DFT results

We ran r2SCAN on the (001) orthorhombic Cs2Se2S surface in Pmn21, orthorhombic (remark: may be polar) and found that its surface energy per unit area is 0.27 J m⁻².
When the (102) tetragonal Na7SBr2 surface in P4/mmm, tetragonal is calculated with r²SCAN+rVV10, the surface energy per unit area is 0.15 J m⁻².
When the (10-1) monoclinic Cs6TlGaSb4 surface in P21/m, monoclinic is calculated with r2SCAN, the surface energy per unit area is 0.12 J m⁻².
When the (110) tetragonal Mg2PtH surface in I4/mcm, tetragonal is calculated with r2SCAN, the surface energy per unit area is 0.98 J m⁻².